DFT results

crystal, space group, method, net magnetic moment μ [μB per atom]
cubic InNa3Te2, Pn-3m, r2SCAN+rVV10, 0.0
hexagonal Al2SiB2, P63mc, r²SCAN, 0.0